NiCrHf2 (P4/mmm, #123) (lattice parameters set to Hf2CrPt values) was studied in r2SCAN+SOC, where its density of states within about 0.2 eV of the Fermi level equals 1.000 states/eV per atom, its largest spin moment on one atom equals 2.222 μB and its largest orbital moment on one atom, in size equals 0.092 μB.
Lu2AsO2 (I4/mmm, #139) was studied in WC, where its density of states within about 0.2 eV of the Fermi level equals 0.145 states/eV per atom.